Formula  Symmetry  System  Theory  Density of states within about 0.2 eV of the Fermi level [states/eV per atom]
Ta2WS5Se  Cm  -  r2SCAN-L  0.571
SrPdP  P6_3/mmc  (11-20) surface, t_film = 10.2 Å  HSE06  0.543